DFT results

* monoclinic HfO2 [P21/c], Ba on Hf's site next to interstitial Cu, charge 0, spin 1/2, about C1 symmetry, nucleus: Cu with 4 O at 1.90 to 1.93 Å and 2 Hf at 2.55 to 2.56 Å, part of the defect and with the most spin: PBEsol on HSE06 geometries net spin on the atom (in its Voronoi cell) 0.500 electrons
* 3C-silicon carbide, Fe_Si defect, 3C polytype, charge -1, spin 5/2, about Td symmetry, nucleus: Si with 4 C at 1.85 to 1.89 Å, 3.08 Å from the atom with the most spin, mean of 12 alike: r2SCAN on HSE06 geometries net spin on the atom (in its Voronoi cell) 0.023 electrons